DFT results

r2SCAN+rVV10 run on rutile-phase TiO₂ containing 2 Ga and 1 W in place of Ti atoms per 16 formula units, lowest arrangement found, stress-free, space group Fmm2 (remark: not checked against measurements) finished: effective number of nearest neighbors around Ga = 6, maximum displacement of gallium atoms from their ideal sites = 0.02 Å, mean distance between tungsten and its coordinating neighbours = 1.913 Å, minimum bond length around W = 1.873 Å, effective number of nearest neighbors around W = 5.9, maximum displacement of tungsten atoms from their ideal sites = 0.05 Å